Q: What does r2SCAN on r2SCAN+rVV10 geometries give for the reaction Si-O + H2S → Si-SH + H-O of one molecule with one Si-O bond in amorphous SiO2 network averaging 1/6 OH group per Si atom (model stoichiometry Si36O75H6) (one scissile bond of 1.61 Å selected for a low-lying transition state, with 4 O around the target Si and 2 Si around the leaving O, whose other bond is at 140° to it) (remark: the same calculation in r2SCAN+rVV10 missed its lab check on reaction energies; the glass is a bond-switching model)?
A: The reaction energy (from the free gas and the empty glass, negative if favourable) is 0.95 eV.